| Formula | Space group | Theory | Result |
|---|---|---|---|
| cubic Cr₄Al₁₃Ge₄ | F4̄3m, no. 216 | DFT-r2SCAN | formation energy from the elements 0.0 eV atom⁻¹ |
| tetragonal Rb₂SrRu₂O₇ | I4/mmm, no. 139 | DFT-r2SCAN | conduction-band effective mass 0.26 m₀ |